Calculated properties

With r2SCAN+rVV10, we obtain for the reaction O-H* + TiCl4 → O-TiCl3* + HCl (first ligand exchange) on hydroxylated monoclinic ZrO2(-111) with 4.5×10¹⁴ cm⁻² bridging OH groups (1.33 nm² cell) a transition-state interatomic distance of the H–Cl bond made in the reaction of 1.80 angstrom, a transition-state interatomic distance of the Ti–O bond made in the reaction of 1.83 angstrom, a R(O-H) in the transition-state geometry, bond broken of 1.06 angstrom, a R(Ti-Cl) in the transition-state geometry, bond broken of 3.25 angstrom and a lower bound on ν‡ (imaginary mode, absolute value) of 97 cm-1.